When Sn$_{3}$ZrSSe$_{7}$ in P3m1 is calculated with r2SCAN+D3(BJ), the mean atomic volume is 25.7 Å3/atom.